DFT results

| compound | space group | method | remark | highest zone-center phonon frequency [cm⁻¹] |
|---|---|---|---|---|
| NiPdGeSi | Pm | MACE-MPA-0 (machine-learned potential) | without LO-TO splitting | 342 |